Computed values

1. aqueous cleavage of the Si-H bond of Si(OSiH3)3-H (a cluster model of silicon's native oxide) by two HF, reactants plus 3 explicit H2O, preformed etchant complex conc. 1 M, associative mechanism: LC-ωPBE-D3(BJ)/SMD//B3LYP-D4 (remark: this method missed its lab check) activation free energy at 25 °C (largest rise from the reactants or any earlier minimum) 94.8 kJ mol⁻¹, base-10 logarithm of the per-bond Eyring rate in s⁻¹ at 25 °C and a pre-associated etchant concentration of 1 mol L⁻¹ -3.8
2. the aqueous cleavage of the Ge-Ge bond of GeH(OH)2-GeH3 (a cluster model of germanium) by HF2⁻, 3 further explicit waters, etchant at 1 mol/L, associative path: B3LYP-D4/C-PCM (remark: this method missed its lab check; ωB97M-V's barriers for Ge and SiGe are far above those from measured etch rates) increase in Gibbs energy at 25 °C across the pair of points setting the barrier in ωB97M-V 138.3 kJ mol⁻¹
3. rutile SnO2 in P42/mnm, Ti on Sn's site, in its lowest form at each charge: HSEsol (remark: the supercell may bias an open shell's anisotropy; not checked against measurements) lowest principal value of the force dipole tensor at defect charge q = +1, Fermi level at the top of the valence band (positive when it dilates the crystal) -9.0 eV, intermediate principal double-force moment of the defect (elastic dipole, positive = expansive), charge +1, Fermi level at the top of the valence band -6.6 eV, P_1 in the +1 charge state for E_F = E_v (elastic dipole principal values ordered P_1 ≥ P_2 ≥ P_3, positive for dilatation of the crystal) -0.2 eV
4. monoclinic hafnium(IV) oxide, point defect Bᵢ, charge 0, spin 1/2, about C1 symmetry, nucleus: Hf with 7 O at 2.04 to 2.23 Å, 2.97 Å from the atom with the most spin: PBEsol on HSE06 geometries (remark: this charge is never the stable one) Voronoi atomic spin population ρ 0.021 electrons
5. melt-quenched amorphous InGaZnO₄ (quench rate 3 K/ps), 24 Zn atoms, defect-free, melt-quenched sample 2: HSE06 on r2SCAN geometries (remark: such values missed their lab check; a learned potential made the glass) mean absolute ⁶⁷Zn quadrupolar coupling constant C_Q over all sites 21.3 MHz, mean zinc-67 quadrupolar coupling magnitude C_Q for the 20 atoms with 4 oxygen nearest neighbours 20.8 MHz, mean zinc-67 quadrupolar coupling magnitude C_Q for the 4 atoms with 5 oxygen nearest neighbours 24.2 MHz
6. O vacancy with 2 added H atoms near the amorphous SiO₂/amorphous InGaZnO₄ interface, 1.3 Å deep in a-InGaZnO₄, measured from interface 1: r2SCAN (remark: one site in one model; a lower structure may be missing; the passivant doesn't stay bonded at the defect; includes a wider rearrangement of the stack; an unsure charge correction; not checked against measurements) E_b (positive = bound) vs. 2 isolated interstitial H atoms 6.0 Å into a-InGaZnO₄, E_F at the VBM of a-InGaZnO₄ -0.40 eV, interstitial-H binding energy (positive if bound) relative to 2 separate H_i 6.0 Å into amorphous InGaZnO₄, Fermi energy at the a-InGaZnO₄ gap center -0.40 eV, binding energy of 2 H atoms relative to separate interstitials 6.0 Å into amorphous InGaZnO₄ (positive if bound), Fermi level at the amorphous InGaZnO₄ conduction-band edge -0.40 eV
7. beta-Ga2O3 in C2/m, Au on Ga's site, octahedral Ga site, charge +2, no free-carrier scattering, 1e20 defects/cm³: HSE06 (partly with r2SCAN force constants) + T-matrix and Boltzmann transport (remark: the same calculation in r2SCAN missed its lab check on dopants that give free carriers; the defect's scattering is probably a little low) average phonon-defect scattering rate at 1.5 THz 2.7 ns⁻¹, average phonon-defect scattering rate at 2 THz 11 ns⁻¹, average phonon-defect scattering rate at 3 THz 52 ns⁻¹, average phonon-defect scattering rate at 4 THz 66 ns⁻¹, average phonon-defect scattering rate at 6 THz 82 ns⁻¹
8. Pca2₁ Hf₀.₅Zr₀.₅O₂ with 6.25% C on the cation sites, at zero stress, single quasirandom Hf₁₅Zr₁₅C₂O₆₄ supercell without domain walls, tensor axes: 1 long axis, 3 along P (P = 0 in fluorite): HSE06 (remark: not checked against measurements) second-order elastic constant C11 323 GPa, second-order elastic constant C22 367 GPa, second-order elastic constant C33 378 GPa, second-order elastic constant C23 123 GPa, second-order elastic constant C13 99 GPa, second-order elastic constant C12 118 GPa
9. Co substituting for Si at the asymmetric 61.9° grain boundary (1 -5 5)/(-7 -1 1) (Σ17) in fluorite CoSi2, 3.96 antisites per square nanometer, most stable of the structures examined: RPBE (remark: not checked against measurements; may depend on the cell's size) average segregation energy per antisite atom relative to a substitutional site in bulk CoSi₂ (negative if bound) -1.40 eV
10. gas-phase dissociative electron attachment e⁻ + BH(OEt) → BH⁻ + OEt: CCSD(T)//ωB97X-D3(BJ) (remark: not checked against measurements; a structure keeps a stray imaginary mode) thermodynamic energy threshold E_thr at 0 K 4.89 eV
11. gallium zinc oxide (amorphous, 1 Ga per 1 Zn), O atom (neighbours Zn at 1.82 Å (which has 3 O), Zn at 1.86 Å (4 O), Zn at 1.97 Å (4 O); 3.28 Å from the defect) at an O vacancy (charge 0; the missing O was bonded to 2 Ga and 2 Zn; nearest metals Ga at 1.4 Å, Ga at 1.6 Å, Zn at 2.3 Å, Zn at 2.8 Å and Zn at 2.9 Å): r2SCAN (remark: not checked against measurements; a learned potential made the glass; with the core hole its sign may differ) ΔE_B(O 1s, initial state) with respect to the pristine-film O average -0.84 eV, O 1s binding energy shift without final-state effects, relative to the same atom in the absence of the defect 0.23 eV
12. Si(100)-(2×1), with one H on each dimer atom, N atom (in C6H18N3Zr; bonded to 2 C and Zr; one of 3 alike) of the adsorbed product of the step Si-H* + Zr(NMe2)4 → Si-Zr(NMe2)3* + HNMe2, coverage 0.85 per nm²: HSE06 ΔSCF on r2SCAN+rVV10 geometries (remark: not checked against measurements; the product may have lower forms) N 1s binding energy shift with respect to N bound to 2 C and one Zr in gas-phase TDMAZr 0.09 eV
13. excess Cu atom in non-crystalline Zn₂SiO₄, mean of per-cell minimum-energy sites: r2SCAN+rVV10 on r2SCAN geometries (remark: not checked against measurements; a learned potential made the glass; a charge between them is left out, as it didn't stay on the guest) transition level ε(1−/1+) measured from the VBM 2.52 eV
14. hydroxylated (101) face of α-cristobalite SiO₂ with 4.9 OH nm⁻² present as single silanols, band of the Mo-Cl stretch of Cl bonded to Mo (one mode per cell) at the reacting site after the step O-MoCl4* + H2O + H2O → O-MoCl3(OH)* + HCl + H2O (earlier: MoCl5 binds at O-H and loses Cl as HCl), lateral cell size 1.6 nm²: rev-vdW-DF2 (remark: not checked against measurements; the product may have lower forms; less sure, as it couples to atoms that were held) surface-normal component of the infrared intensity per cell 15 km/mol
15. hydrogenated amorphous silicon nitride (SiN:H) with 20% H (modelled as Si44N62H26), reaction Si-N + H2O → Si-OH + H-N of one molecule with one Si-N bond, at one 1.76 Å bond picked as typical, with the attacked Si bonded to 4 N, and the leaving N to 3 Si at angles of 120° and 122° to the bond: r2SCAN+rVV10 (remark: the glass is a bond-switching model; other bonds change too; the attacked bond doesn't fully break) change in zero-point energy on reaction (from the free molecule and the empty glass) 0.16 eV
16. indium gallium oxide (amorphous, 1 In per 5 Ga), In atom (bonded to 5 O; 2.63 Å from the defect) at interstitial H (charge -1; as a hydroxyl; nearest metals Ga at 2.4 Å, Ga at 2.4 Å, In at 2.5 Å, In at 2.6 Å and Ga at 3.0 Å): LAK on r2SCAN geometries (remark: such values missed their lab check, which had only other elements; a learned potential made the glass; metals trap two of the electrons, and in HSE06 such forms are almost never as stable as charge +1; the sign means little, as η is near 1) indium-115 quadrupolar coupling C_Q -276 MHz
17. amorphous 2:2:1 indium-gallium-zinc oxide, O atom (bonded to 1 In, 1 Ga and 1 Zn; to 2 In, 1 Ga and 1 Zn without the defect; 1.54 Å from the defect) at interstitial H (charge +1; as a hydroxyl; nearest metals In at 2.3 Å, In at 2.6 Å, In at 2.7 Å, In at 2.7 Å and Ga at 3.0 Å): LAK on r2SCAN geometries (remark: such values missed their lab check; a learned potential made the glass; includes a lasting rearrangement of the glass) ¹⁷O quadrupole coupling C_Q (eQV_zz/h) -3.40 MHz
18. reaction PbBr₃(g) + e⁻ → PbBr₂⁺(g) + Br(g) + 2e⁻: r2SCAN-D4//ωB97X-D3(BJ) (remark: not checked against measurements) thermodynamic energy threshold E_thr at 0 K 10.31 eV
19. 4H-carborundum in P6₃mc, point defect Bᵢ, 4H structure, charge state +3, defect density 1e20 cm^-3, orientationally averaged, electron-phonon scattering not included: r2SCAN + T-matrix and Boltzmann transport (remark: this method missed its lab check on dopants that give free carriers; the defect's scattering is probably a little low) lattice thermal conductivity κ_L at 300 K with the defect modeled as a massless force-constant perturbation 317 W m-1 K-1
20. polar o-HfO₂ with 3.12% of the cations replaced by Sr and 1.56% of the O sites left vacant as compensation, (001) film, 0% biaxial strain, Hf₃₁SrO₆₃ SQS cell, homogeneous polarization switching via Pbcm with O crossing the cation planes: HSE06 on r2SCAN+rVV10 geometries (remark: not checked against measurements) barrier height for polarization switching 190.2 meV per formula unit
21. β-trisilicon tetranitride, point defect Cr_Si, charge 0, spin 1, about Cs symmetry, nucleus: Cr with 4 N at 1.79 to 1.84 Å, part of the defect and with the most spin: r2SCAN on HSE06 geometries (remark: transition-metal guests' couplings missed their lab check; the orbital term is left out, and may be large; in a test radical the isotropic part was over 25% off the all-electron value) chromium-53 anisotropic hyperfine coupling T (A∥ = a_iso + 2T) 4.66 MHz
22. clean NiAl(110) slab, Cl atom (bonded to Al of the surface; one of 2 alike) of reacted SnCl4 (split into Cl3Sn (on Al and Ni) and Cl (on Al and Ni)), coverage 1.08 × 10¹⁴ cm⁻²: RPBE ΔSCF on r2SCAN+rVV10 geometries (remark: its lab check passed, but had no case like this; other products may be lower) chlorine 2p3/2 electron binding energy below the Fermi level after calibration against a single experimental peak 198.16 eV
23. dissociation of GeBr₂I₂ into GeBrI₂ and Br in the gas phase: r2SCAN-D4//ωB97X-D3(BJ) (remark: not checked against measurements) bond strength (BDE, 0 K) 2.88 eV
24. fluorinated (111) surface of cubic bixbyite In₂O₃, 3.4 F atoms/nm², reaction In* + NH3(g) → In(NH3)* at a top In atom (originally bonded to 3 O and 3 F), lateral cell area of 1.78 nm²: r2SCAN+rVV10 (remark: not checked against measurements; a state may be metastable) energy of reaction for ligand uptake -0.86 eV